DFT results

Compound, Space group, System, Theory, Remark, Result
zinc blende InP, #216, "Sn incorporated on the In sublattice next to H in an interstitial position, charge 0, atom: P with 1 H at 1.44 Å, 3 In at 2.55 Å and 1 Sn at 3.11 Å, 1.4 Å from the defect", PBEsol ΔSCF on r2SCAN geometries, "such values missed their lab check, which had only other elements; one k-point can split like atoms by about 0.3 eV", ΔBE(P 2p) vs. defect-free bulk 0.21 eV
zinc blende GaP, -, "Nb incorporated on the Ga sublattice, charge +2, atom: P with 1 Nb at 2.39 Å and 3 Ga at 2.43 Å, 2.4 Å from the defect", r2SCAN ΔSCF, "such values missed their lab check, which had only other elements; one k-point can split like atoms by about 0.3 eV", ΔBE(P 2p) vs. defect-free bulk 0.61 eV; P 2p initial-state CLS vs. defect-free bulk 0.70 eV; ΔE_B(P 2p) due to final-state effects (vs. the pristine host) -0.09 eV
wurtzite GaN, #186, "P incorporated on the N sublattice next to a vacant Ga site, charge -3, atom: P with 3 Ga at 2.23 to 2.24 Å, part of the defect", r2SCAN ΔSCF, "such values missed their lab check, which had only other elements", P 2p XPS chemical shift vs. P on the Ga site (q = +2) -7.81 eV; P 2p initial-state CLS vs. P_Ga (q = +2) -7.23 eV; final-state contribution to the P 2p core-level shift relative to P on the Ga site in charge state +2 -0.58 eV